Simulation summary

| formula | space group | method | remark | result | experiment |
|---|---|---|---|---|---|
| V₂HF₃ | Amm2 | HSE06 | - | calculated smallest valence-to-conduction band separation at the same k-point 3.87 eV | - |
| Ta₇BiP | Pmmn | r²SCAN+rVV10 | - | volumetric mass density 14.69 g/cc; formation energy with respect to competing phases 74 meV per atom; energy of cohesion 7.40 eV per atom; DOS(EF) 0.62 per eV per atom | - |
| Ta₂Ru₃ | I4/mmm | r²SCAN | - | volumetric mass density 14.15 g/cc; formation energy with respect to competing phases 122 meV per atom; energy of cohesion 7.26 eV per atom; DOS(EF) 0.51 per eV per atom | - |
| BiB₂Se₆ | P1 | r²SCAN+rVV10 | - | volumetric mass density 4.75 g/cc; formation energy with respect to competing phases 28 meV per atom; energy of cohesion 3.69 eV per atom; DOS(EF) 0.02 per eV per atom | - |
| YSc3O6 | R3 | PBEsol | - | volumetric mass density 4.39 g/cc; formation energy with respect to competing phases 49 meV per atom | - |
| gamma-FeSi₂ | - | r²SCAN | - | volumetric mass density 4.80 g/cc; formation energy with respect to competing phases 205 meV per atom; energy of cohesion 4.75 eV per atom; DOS(EF) 0.76 per eV per atom | FeSi2 (Cmce): density 4.74 g/cm³ |
| AlVSeS₃ | C2/m | r²SCAN+rVV10 | the magnetic order is undecided | maximum on-site magnetic moment 1.28 μB; net magnetization 0.13 T; absolute DOS spin polarization at EF 91 %; magnetic energy difference ΔE = E_other − EFM (lowest-energy other order) 0.0 meV per magnetic atom | - |
| CoC | Cmcm | r²SCAN+rVV10 | - | magnetization M 0.0 μB/atom | - |
| Ca₈FeBi₃ON₂ | P4/mmm | r²SCAN+rVV10 | the magnetic order is undecided | maximum on-site magnetic moment 2.76 μB; net magnetization 0.00 T; absolute DOS spin polarization at EF 0.00 %; magnetic energy difference ΔE = E_other − EFM (lowest-energy other order) 0.0 meV per magnetic atom | - |
| Cr2SnTe5 | Cmcm | r²SCAN+rVV10 | - | mean atomic volume 27 A^3/atom | - |
| Ba₂Sb₂Te₅(001) surface | P2₁ | r²SCAN | - | E_surf 0.3 J/m² | - |
| IrO₃H₃ | P2₁2₁2₁ | a learned potential, on a structure that the potential relaxed and DFT didn't | - | mean atomic volume of the structure optimised with a machine-learned potential and not with DFT 7.44 A^3/atom; MLFF formation energy E_form of the MLFF-optimised structure without DFT re-optimisation -0.964 eV per atom; ML-potential decomposition energy (negative if stable, structure relaxed by the potential and not by DFT) 38 meV per atom | - |
| Mg₃SeO₆ | R3̄ | r²SCAN | - | magnetization M 0.0 μB/atom | - |
| tetragonal CuFe₂O₄ | - | r²SCAN+U | - | maximum on-site magnetic moment 3.99 μB; net magnetization 1.41 T; magnetic energy difference ΔE = E_other − EFM (lowest-energy other order) -57 meV per magnetic atom | CuFe2O4 (phase not stated): saturation magnetisation 0.17 T (298 K) |
| Ti₂TaS₅ | Aem2 | r²SCAN+rVV10 | - | mean atomic volume 18 A^3/atom | - |
| δ-FeSe | - | r²SCAN | - | heat of formation -0.3 eV per atom | formation enthalpy -75 kJ/mol (NiAs type, 298 K) |